r2SCAN on HSE06 geometries predicts that a defect pair of N incorporated on the O sublattice and Li incorporated on the Zn sublattice (N(O)–Li(Zn)) in InGaZnO₄ (P2/m) (Ga and Zn ordered in rows, charge +1, spin 1/2, on the O site with 2 Ga and 2 Zn at a mean 2.03 Å, about C1 symmetry, nucleus: O with 1 N at 1.35 Å and 1 In at 2.16 Å, 1.35 Å from the atom with the most spin) (remark: this charge is never the stable one; in a test radical the isotropic part was over 25% off the all-electron value) has a ¹⁷O isotropic hyperfine coupling constant of -50.8 MHz and an anisotropic ¹⁷O hyperfine coupling constant b (A∥ = a + 2b) of -59.5 MHz.
r2SCAN on HSE06 geometries predicts that a defect pair of Cu in an interstitial position and N incorporated on the O sublattice (Cuᵢ–N(O)) in low quartz (SiO₂) (charge +2, spin 1, about C1 symmetry, nucleus: O with 2 Si at 1.66 to 1.67 Å and 1 Cu at 2.21 Å, 3.33 Å from the atom with the most spin) has a ¹⁷O NQCC of 4.72 MHz and a spin density integrated over the atom's Voronoi cell of 0.061 electrons.